Computed values

Crystal  Symmetry  Case  Theory  Remark  top zone-centre optical mode [cm^-1]
1T-SnSe2  P-3m1  -0.75% uniaxial strain along [1-100]  LDA  without LO-TO splitting  247
YGa$_{4}$N$_{5}$  C2/m  -  MACE-MPA-0 (machine-learned potential)  without LO-TO splitting  596